DFT results

Task: estimate the revTPSS result for BaC4Mg3N8 (R-3m, No. 166) (remark: doubtful: it includes the strain energy of another functional's geometry).
Answer: excess enthalpy over a mechanical mixture of R-3m MgCN2 and R-3m BaCN2 108.0 meV/atom

Q: What does N12-SX give for BaC2MgN4 (P2/m, No. 10) (remark: doubtful: it includes the strain energy of another functional's geometry)?
A: The excess enthalpy over a mechanical mixture of R-3m MgCN2 and R-3m BaCN2 is 113.7 meV/atom.